According to GGA-PBE, glaserite-type V₂LuK₃O₈ has a total magnetic moment per atom of 0.00 μB per atom.

According to r²SCAN+U+V (U and V by linear response), Sc₂Te₃ (Fddd, No. 70) (element: Sc) has a band gap calculated with r²SCAN+U+V of 1.28 eV.

At the r²SCAN+rVV10 level, Zr₂IBr₃ (P-6m2, No. 187) shows a cell volume per atom of 26.4 Å^3/atom.

At the r²SCAN+U level, MnAgF₃ (Fddd, No. 70) shows a density of 4.52 g/cc and an E_hull (compound itself excluded from the hull) of 97 meV atom⁻¹.

According to r²SCAN+rVV10, Cr2AlC MAX phase (P63/mmc) has a formation enthalpy of -0.14 eV/atom.

Measurements on Ir2Si (Pnma) find a density of 17.066 g/cm³ (X-ray). At the r²SCAN level, Ir₂Si (I4/mmm, No. 139) shows a density of 17.00 g/cc, an E_hull (compound itself excluded from the hull) of 183 meV atom⁻¹, a cohesive energy per atom of 6.69 eV/atom and a Fermi-level density of states of 0.51 per eV per atom.

According to r²SCAN, PuRb₂O₄ (I4/mmm, No. 139) has a formation enthalpy of -2.46 eV/atom.

According to r²SCAN, MoFeRa₂O₆ (P-6m2, No. 187) has a density of 7.85 g/cc, a cohesive energy per atom of 5.46 eV/atom and a Fermi-level density of states of 0.28 per eV per atom.